Calculated properties

HgZnSe2 (space group R3m), +2% biaxial strain in the (0001) plane, other dimensions held / PET-OMat-S (machine-learned potential) / lowest zone-center optical phonon frequency (negative if imaginary): 34.20 1/cm
ZnSiO3 (space group R32), +1.2% axial strain in the [0001] direction / GGA-PBE / lattice parameter along the a axis: 4.959 Å / cell parameter along the c axis: 13.05 Å / volumetric mass density: 5.071 g/cm^3 / mean distance to the closest neighbouring atom: 1.857 Å / shortest bond length from Si to its first coordination sphere: 1.806 Å / longest Si–X distance (X = first-shell neighbor): 1.868 Å [measured: unstrained ZnSiO3 (amorphous): density = 3.86 g/cm³ (glass)]